Simulation summary

Nb8Pd in I4/mmm, no. 139, neutral N interstitial, 27-atom cell, Pd-rich
functional: HSE
remark: doubtful: it includes the strain energy of another functional's geometry
defect formation energy: -2.30 eV

Mg3Zn4S2Se5 in R3m, no. 160, neutral Zn monovacancy (site 3 of 4), 42-atom cell, from the pure elements
functional: DFT-LDA
remark: doubtful: it includes the strain energy of another functional's geometry
defect formation energy: 3.80 eV